According to HSE06 on r²SCAN+rVV10 geometries, wurtzite GaN with Zn on 4.17% of the cation sites and O on 4.17% of the anion sites (stress-free, one quasi-random Ga46Zn2N46O2 cell, uniform polarization reversal through the layered hexagonal structure) (remark: not checked against measurements) has a ferroelectric switching energy barrier of 462.9 meV per formula unit. According to r²SCAN+rVV10 on rescaled PBEsol geometries, titanium nitride(112) surface [Fm-3m, no. 225] (unreconstructed stepped surface with N-terminated (111) terraces, edge termination ranked second in stability by PBEsol at midpoint chemical potentials, minimum coordination number 3 (on Ti), N-deficient by 1.3 atoms per period vs. bulk and terraces) (remark: not checked against measurements; run without spin, though a magnetic state lies lower) has a vacuum work function of 4.0 eV. As measured, TiN (Fm-3m) has a work function of 3.74 eV (approximate value). According to HSE06 on r²SCAN+rVV10 geometries, anatase-structured TiO2 (pseudomorphic (001) layer, equibiaxial strain +3%, crystal symmetry P41212) (remark: not checked against measurements) has a calculated bandgap energy of 3.6 eV. At the rev-vdW-DF2//r²SCAN+rVV10 level, the ligand transfer F* + HCl → Cl* + HF, which hands Cl to the added Zr atom (originally bonded to 6 F) on β-ZrF4(100) with one extra ZrF4 unit (1.54 nm^2 surface supercell) (remark: r2SCAN+rVV10 missed its lab check on barriers; the saddle may be that of another motion) shows an activation energy Ea, referenced to the adsorbed state of 0.13 eV, an apparent activation barrier relative to the separated reactants of -0.34 eV, a reverse barrier height referenced to the adsorbed products of 0.23 eV and an overall barrier height with desorption, max(Ej − Ei) for state j after state i of 0.94 eV. According to RPBE on r²SCAN geometries, interstitial Ni in Ti5Si3 [P63/mcm] (remark: not checked against measurements; a lower electronic state may exist) has an E_sol(Ni) vs. bulk Ni of 0.47 eV. At the DFT-r2SCAN level, H_i in a-In-Ga-Zn-O (In:Ga:Zn = 3:1:2) (EF at the CBM, referenced to ½H2) (remark: a learned potential made the glass; the activation energy is too high, to judge by measurements) shows a sample-to-sample standard deviation of the sum of the lowest formation energy and the long-range migration barrier, charge state +1 of 0.18 eV. According to optB88-vdW//r²SCAN+rVV10, the reaction O-H* + RuCpEt(CO)2 → O-RuEt(CO)2* + CpH (RuCpEt(CO)2 = dicarbonyl(cyclopentadienyl)(ethyl)ruthenium) on amorphous SiO2 with 4.1 OH/nm² (simulation cell cross-section 1.45 nm²) (remark: not checked against measurements; one patch of a glass that a learned potential made; the reference surface relaxed to a lower form; the slab has a lower form) has a ΔE_rxn (separated reactants → adsorbed products) of -0.18 eV, an energy of the separated products relative to the separated reactants of 0.72 eV, an E(separated products) − E(separated reactants), with the surface annealed of 0.57 eV and a desorption energy of the gaseous by-product of 0.90 eV. According to DFT-r2SCAN, a Zn atom (neighbours O at 1.96, 2.03 and 2.06 Å; nearest metal Zn at 2.55 Å; 4.14 Å from the defect) at an O vacancy holding one H (charge 0; as H on metal; the missing O was bonded to 1 Ga and 2 Zn; nearest metals Ga at 1.6 Å, Zn at 2.1 Å, Zn at 2.9 Å, Zn at 3.1 Å and Zn at 3.5 Å) in amorphous Ga-Zn-O with Ga:Zn = 1:5 (remark: not checked against measurements; a learned potential made the glass; the isotropic part lacks core polarization; this form is never the stable one in HSE06) has a ⁶⁷Zn Fermi contact coupling constant of 251 MHz, a smallest-magnitude principal component of the zinc-67 hyperfine interaction of 240 MHz, a principal value of A(⁶⁷Zn) with the second-largest magnitude of 243 MHz and a largest-magnitude principal component of the zinc-67 hyperfine interaction of 272 MHz. At the r²SCAN + one-dimensional multiphonon theory with HSE06 coupling level, a native carbon interstitial (C_i) in 4H-silicon carbide (spin magnetic moments of 1 and 2 μB in charge states +1 and 0, respectively) (remark: the spin is unsure; other routes probably dominate; depends on where the coupling is taken; such values missed their lab check badly, and real capture can be far faster) shows a direct MPE hole capture cross section at 300 K (initial charge 0) of 2.9e-18 cm². According to HSE06 on r²SCAN geometries, the prismatic stacking fault (PSF) on the (11-20) plane of aluminum nitride [P6_3mc, no. 186] (1/2[1-101] shift, periodic faults 30 Å apart) (remark: not checked against measurements; a shift away from the gap comes only from the repetition) has a calculated narrowing of the energy gap Eg of 0.207 eV, a ΔEv relative to the perfect crystal of -0.002 eV and a CBM shift relative to the perfect crystal of -0.209 eV. At the RPBE level, carbon [Fd-3m, no. 227] (one-dimensional strain normal to (100), laterally clamped) shows a Cauchy stress at 18% tensile strain of 143.8 GPa, a Cauchy stress at 21% tensile strain of 160.3 GPa, a Cauchy stress at 24% tensile strain of 175.0 GPa, a Cauchy stress at 27% tensile strain of 187.8 GPa and a Cauchy stress at 30% tensile strain of 198.8 GPa. At the transition-state theory on RPBE//r²SCAN+rVV10 level, the reaction Cl* + H* → HCl(g) (recombinative desorption) with one atom from each of two neighbouring top atoms that aren't dimerised (GeH-Cl and GeH-H) on otherwise H-saturated Ge(001)(2×1) (periodic surface cell, 2.56 nm²) (remark: r2SCAN+rVV10 missed its lab check on barriers; a lower path may exist) shows a log k (base 10, s⁻¹), 300 °C of -0.8, a log k (base 10, s⁻¹), 400 °C of 1.3 and a log k (base 10, s⁻¹), 500 °C of 2.8. According to RPBE, NiSi (MnP-type), (110) twin boundary, S on Si site (one segregated atom for every 0.68 nm² of boundary) (remark: not checked against measurements; the fracture surfaces are metastable) has a Rice-Wang strengthening energy per solute atom (positive = strengthening, negative = embrittling), solute left at its as-cleaved site of -1.06 eV. According to DD-r²SCAN, phosphorus in an interstitial position (P_i) in zirconium silicate [I4_1/amd, no. 141] (in the energetically most favorable arrangement on its migration route) (remark: a rival form or path lies close; not checked against measurements) has a relaxation volume for q = -1, EF at the VBM of 15.6 Å3 and a defect relaxation volume in charge state -1 at EF = E_CBM of 11.3 Å3. At the DFT-r2SCAN level, gallium nitride [P6_3mc, no. 186] (wurtzite, uniaxial tension along [10-10], all other stress components relaxed) shows a relative change in volume ΔV/V0 under 1% tensile strain of 0.5 %, a relative change in volume ΔV/V0 under 2.5% tensile strain of 1.3 %, a relative change in volume ΔV/V0 under 5% tensile strain of 2.6 %, a relative change in volume ΔV/V0 under 7.5% tensile strain of 4.0 %, a relative change in volume ΔV/V0 under 10% tensile strain of 5.5 % and a relative change in volume ΔV/V0 under 12.5% tensile strain of 7.1 %. According to DFT-r2SCAN, an O atom (bonded to 2 In and 1 Ga; 3.34 Å from the defect) at an O vacancy holding one H (charge +1; as H on metal; the missing O was bonded to 3 In; nearest metals In at 2.0 Å, In at 2.1 Å, In at 2.5 Å, Ga at 3.2 Å and In at 3.5 Å) in amorphous In-Ga-O with In:Ga = 1:1 (remark: not checked against measurements; a learned potential made the glass; without the cell's charged background, about 0.2 eV higher per unit of positive charge; with the core hole its sign may differ) has an O 1s binding energy shift in the initial-state approximation, relative to the O mean in the pristine film of -0.31 eV and a change in the atom's initial-state O 1s binding energy on introducing the defect of 0.11 eV. According to r²SCAN+SOC + Boltzmann transport with a constant relaxation time, CdCoLa4 [F-43m, no. 216] (after r2SCAN structural relaxation) (remark: the same calculation in r2SCAN missed its lab check on Hall coefficients for a constant mean free path) has an ordinary low-field Hall coefficient RH at 295 K (negative for electrons) of -18.4 ×10⁻¹⁰ m³/C. According to r²SCAN + Landauer transport, the Σ5 (310)[001] symmetric tilt grain boundary in L1_2-type Al3Sc doped with interstitial nitrogen (0.95 solutes per nm² of boundary) (remark: this method missed its lab check on pure metals' clean boundaries; may not be converged) has a solute-induced increase in specific grain boundary resistance of 0.1 fΩ m², a RA of 1.89 fΩ m², a mean electron reflectance of 52.2 % and a G/A (Landauer) of 0.2766 ×10¹⁵ S/m². According to harmonic transition-state theory on optB88-vdW//rev-vdW-DF2, the reaction NH* → H* + N* on Al/Ni-terminated NiAl(110) precovered with 10.7 O per nm² (0.94 nm² cell) (remark: the same calculation in rev-vdW-DF2 missed its lab check on clean surfaces' barriers; the surface itself rearranges; the layer rearranges into a higher form than its reference, and a lower one may exist) has a log10(kf/s⁻¹) at 200 °C of 1.4, a log10(kf/s⁻¹) at 300 °C of 3.6 and a log10(kf/s⁻¹) at 400 °C of 5.0. At the DFT-r2SCAN level, B migration by the interstitial mechanism in CuAu-I ordered InGaAs2 [P-4m2] (an ordered alloy, path: the lowest for long-range travel within one plane, charge +1) (remark: not checked against measurements) shows a lowest eigenvalue of the saddle-point elastic dipole tensor relative to the orientation-averaged ground state (positive for lattice expansion) of -5.5 eV, a middle principal value of the elastic dipole difference between the transition state and the orientational average of the ground state, positive for expansion of -0.7 eV and a largest eigenvalue of ΔPij = Pij(saddle) − ⟨Pij(ground state)⟩ averaged over orientations (positive for lattice expansion) of 7.3 eV. According to ωB97M-V//ωB97X-D3(BJ), the gas-phase dissociative electron attachment e⁻ + Mo(MeCp) → Mo + MeCp⁻ (remark: not checked against measurements) has a reaction threshold energy from thermochemistry at 0 K of 0.63 eV. According to LAK on r²SCAN geometries, a Ga atom (neighbours O at 1.88, 1.91, 1.93 and 2.09 Å; H at 1.69 Å; nearest metal Ga at 2.84 Å; 1.69 Å from the defect) at an O vacancy holding one H (charge 0; as H on metal; the missing O was bonded to 3 Ga; nearest metals Ga at 1.6 Å, Ga at 1.8 Å, Ga at 2.0 Å, Ga at 3.2 Å and Ga at 3.4 Å) in glassy Ga2O3 (remark: not checked against measurements; a learned potential made the glass; the isotropic part lacks core polarization; this form is never the stable one in HSE06) has an isotropic hyperfine parameter for ⁶⁹Ga of 996 MHz, a principal hyperfine parameter Aii(⁶⁹Ga), smallest by absolute value of 960 MHz, a ⁶⁹Ga hyperfine principal value (intermediate in magnitude) of 962 MHz and a ⁶⁹Ga hyperfine principal value (largest in magnitude) of 1065 MHz. At the LAK on r²SCAN geometries level, a Ga atom (bonded to 5 O; 2.56 Å from the defect) at interstitial H (charge +1; as a hydroxyl; nearest metals Ga at 2.6 Å, In at 2.6 Å, Zn at 2.6 Å, Zn at 2.9 Å and Ga at 3.2 Å) in glassy InGaZnO4 (remark: such values missed their lab check; a learned potential made the glass; includes a lasting rearrangement of the glass) shows a quadrupole interaction constant C_Q of the ⁷¹Ga nucleus of -15.7 MHz. At the r²SCAN+rVV10 level, polar orthorhombic HfO2 (space group 29) with a cation-site Ce fraction of 9.38% (zero stress, single Hf29Ce3O64 SQS cell, homogeneous polarization switching with polar and spacer layers interchanged) (remark: another path to the same state is lower) shows a transition-state cell volume normalised by the number of cation sites of 35.90 Å3 and a calculated bandgap energy (at the transition state) of 2.4 eV. At the ωB97M-V//r²SCAN+rVV10 level, the reaction [C2H2N3]* + HfCl4 → Cl* + [C2H2N3]HfCl3 at a full inhibitor layer of 1,2,4-triazole (bound by triazole + NH2* → C2H2N3* + NH3; 3.4 per nm²), less one molecule per cell, on NH2/NH-terminated amorphous Si3N4 (4.3 NH2/nm², 4.3 NH/nm²) (simulation cell cross-section 1.16 nm²) (remark: not checked against measurements; from a constrained structure, not a true saddle; its edge-sharing tetrahedra may be unusually reactive; one patch of a glass that a learned potential made; the slab has a lower form) shows a ΔETS (vs. separated reactants) of 0.02 eV and an activation energy Ea referenced to the adsorbed state of 2.26 eV. At the rev-vdW-DF2 on r²SCAN+rVV10 geometries level, a single NO molecule on a free-standing h-BN monolayer with a pore formed by removing one six-membered ring and passivating each of the 6 edge atoms with one H (physisorbed) (remark: the molecule can also react with the sheet) shows a total m_spin of 1 μB. According to ωB97M-V//ωB97X-D3(BJ), the gas-phase reaction BHCl2⁻ → BCl2 + H⁻ (remark: not checked against measurements) has a 0 K dissociation energy of 3.90 eV. According to harmonic transition-state theory on r²SCAN+rVV10//rev-vdW-DF2, the reaction Mo((CH3)3CN)(NH3)* → Mo((CH3)3CN)* + NH3* on Mo/N-terminated β-Mo2N(001) (remark: the same calculation in rev-vdW-DF2 missed its lab check on barriers; the program warned about an electronic state) has a log10 of the reverse rate coefficient in s⁻¹ per surface site at 300 °C, for unit coverages of the reacting species of 6.6. According to PBEsol + dilute-defect thermodynamics, interstitial Y in Al2Y [Fd-3m] (in an open site, not as a dumbbell, lowest such form found) (remark: not checked against measurements) has an apparent defect formation energy at 300 °C, stoichiometric composition of 5.76 eV, an apparent activation energy of defect formation at 300 °C for a 0.2 at.% Al excess of 6.89 eV and an apparent activation energy of defect formation at 300 °C for a 0.2 at.% Y excess of 4.62 eV. At the LAK on r²SCAN geometries level, a Ga atom (bonded to 4 O; 3.42 Å from the defect) at interstitial H (charge -1; as H on metal; nearest metals In at 1.8 Å, In at 1.9 Å, Ga at 3.1 Å, In at 3.2 Å and In at 3.4 Å) in amorphous In-Ga-O with In:Ga = 3:1 (remark: such values missed their lab check; a learned potential made the glass; usually not the lowest form at this charge; includes a lasting rearrangement of the glass) shows a quadrupole interaction constant C_Q of the ⁷¹Ga nucleus of 14.4 MHz. At the r²SCAN-D4//ωB97X-D3(BJ) level, the gas-phase electron-impact dissociative ionization H2SO4 + e⁻ → H⁺ + HOSO3 + 2e⁻ (parent molecule: sulfuric acid) (remark: not checked against measurements) shows a reaction threshold energy from thermochemistry at 0 K of 17.85 eV. At the scalar-relativistic r²SCAN level, an isolated pair of neutral Cr and Ag atoms (lowest electronic state found, spin-unrestricted) shows an expectation value of S² at a separation of 0.6 Å of 0.78, an expectation value of S² at a separation of 0.7 Å of 3.78, an expectation value of S² at a separation of 0.8 Å of 3.79, an expectation value of S² at a separation of 0.9 Å of 3.80, an expectation value of S² at a separation of 1 Å of 3.80 and an expectation value of S² at a separation of 1.1 Å of 3.80.